Calculations on Cs4SrCaMg2Bi4 [I-42m] with DFT-HSE06 yield a calculated energy gap of 1.11 eV. With DFT-r2SCAN, we obtain for monoclinic Fe3 Mn1 Ni6 [P21/m] an atomic volume of 11.2 Å^3/atom. Calculations on the (11-20) surface of hexagonal As1 Ca1 Pt1 [P-6m2] (4.2 Å thick film) with DFT-HSE06 yield an E_vac − E_F of 3.89 eV. Calculations on Mg(Sc) (site 1 of 3) in trigonal C2 Ge2 Sc3 Zr1 [P3m1] (sublattice concentration 1/12) with optB88-vdW yield a density of electronic states g(E) within roughly 0.4 eV on either side of the Fermi level of 0.318 states/eV per atom. Calculations on Ba3SrPo4 [Pm-3m] with DFT-PBEsol yield a m_e* of 0.33 m_0. Calculations on trigonal Al1 In1 La2 Pd4 [P-3m1] with PET-OMat-S (machine-learned potential) yield a formation energy per atom of -0.83 eV atom⁻¹. With DFT-PBEsol, we obtain for the (001) surface of monoclinic Al2 V5 [C2/m] (19.9 Å thick film) a calculated energy gap of 0.00 eV. With DFT-HSE06, we obtain for monoclinic Ag4 As3 K4 P1 Rb4 [Cm] an energy of mixing ΔE_mix (reference states: RbKAgP and RbKAgAs, both in space group P21/m) of 0.609 meV/atom. With DFT-r2SCAN, we obtain for the (001) surface of TaNb2 [I4/mmm] (9.8 Å film) a density of electronic states g(E) within roughly 0.2 eV on either side of the Fermi level of 0.879 states/eV per atom. With DFT-HSE06, we obtain for a sheet of 14H-PbI2 [P3m1] (2 layers) a valence band maximum below the vacuum level of 6.83 eV. Calculations on monoclinic Bi3 Sb1 Te6 [P21/m] with DFT (LDA) (remark: doubtful: it includes the strain energy of another functional's geometry) yield a formation energy per atom of -0.12 eV atom⁻¹. Calculations on rhombohedral Ag2 Co2 Cu1 [R3m] with EAM (force field) (remark: without LO-TO splitting) yield a maximum zone-center phonon frequency (no LO-TO splitting) of 249 cm-1. With r2SCAN+D3(BJ)-ATM+SOC, we obtain for cubic Ag3 Pt1 [Pm-3m] a density of electronic states g(E) within roughly 0.2 eV on either side of the Fermi level of 0.305 states/eV per atom and an average Fermi velocity of 8.914 10⁵ m/s. Calculations on monoclinic Hg1 Se3 Zn2 [Cc] with Stillinger-Weber (force field) yield an isotropic shear modulus μ (Hill approximation) of 24.45 GPa, an E_VRH of 64.73 GPa, a Poisson's ratio (Hill) of 0.324, a longitudinal acoustic velocity (polycrystalline average) of 3.818 km s⁻¹, a S-wave velocity of the polycrystalline material of 1.949 km s⁻¹ and a Debye temperature Θ_D from the average sound velocity of 224.0 K. With HSE03, we obtain for IrNi2Ge [P4/mmm] a density of electronic states g(E) within roughly 0.4 eV on either side of the Fermi level of 0.520 states/eV per atom. Calculations on Ti(i)^× in triclinic Hf2 N3 Ti2 [P-1] (35-atom host supercell, chemical potentials taken from the elemental phases) with DFT-HSE06 (remark: doubtful: it includes the strain energy of another functional's geometry) yield an E_f of 6.33 eV.